Simulation summary

r2SCAN on r2SCAN+rVV10 geometries gives a free-standing (011) film of 8 cation layers cut from antipolar orthorhombic (Pbca) HfO2 (indexed on a 10.0 × 5.2 × 5.0 Å cell, with 6 H2O taken up on each face per 72 Å² cell) (remark: not checked against measurements; some molecules are loosely bound and turn easily; sensitive to the arrangement of H) a magnitude of the difference between its faces' vacuum levels of 0.00 eV.
r2SCAN on r2SCAN+rVV10 geometries predicts that a free-standing (0001) film of 4 cation layers cut from hexagonal (P-3m1) La2O3 (indexed on a 3.9 × 3.9 × 6.1 Å cell, 2×2 cell, with 3 NH3 taken up on each face per 53 Å² cell) (remark: not checked against measurements; sensitive to the arrangement of H) has a magnitude of the difference between its faces' vacuum levels of 0.01 eV.
r2SCAN+rVV10 gives a freestanding (100)-oriented tetragonal Hf$_{0.5}$Zr$_{0.5}$O$_{2}$ (P42/nmc) thin film with a thickness of 8 cation layers (indexing cell: 3.6 × 3.6 × 5.2 Å, cation order: alternating Hf/Zr planes, NH$_{3}$ coverage: 1 per 37 Å² cell on each face) (remark: not checked against measurements; it may have no barrier to the lower form; sensitive to the arrangement of H; only metastable) a magnitude of the difference between its faces' vacuum levels of 0.00 eV.
HSE06 on r2SCAN+rVV10 geometries predicts that a substrate-free ZrO$_{2}$ film with a thickness of 6 cation layers, cut parallel to the (010) plane of the polar Pca21 crystal (polar axis along c, 2 HF adsorbed on each surface per 27 Å² cell) (remark: not checked against measurements; sensitive to the arrangement of H) has a magnitude of the difference between its faces' vacuum levels of 0.00 eV.